At the transition-state theory on r²SCAN+rVV10 (no better than guessing on published processes) level, the initial uptake of RuO4 after the inhibitor iodoethane (100 Pa; a full layer wherever it stays) on clean Ru(0001) vs. SiOCH modelled as methylated a-SiO2 with 2.8 Si-CH3/nm² and 1.4 OH/nm² (precursor partial pressure 10 Pa) (remark: this method missed its lab check on sticking probabilities; first steps on ideal surfaces, not a film's selectivity; one patch of a glass that a learned potential made; the slab may have a lower form; this approach missed its lab check on selectivity; uptake on Ru(0001) may be too high; uptake on SiOCH may be too low) shows a log10 of the uptake rate ratio of Ru(0001) to SiOCH at 150 °C of 13.2, a log10 of the uptake rate ratio of Ru(0001) to SiOCH at 250 °C of 11.5 and a log10 of the uptake rate ratio of Ru(0001) to SiOCH at 350 °C of 10.2.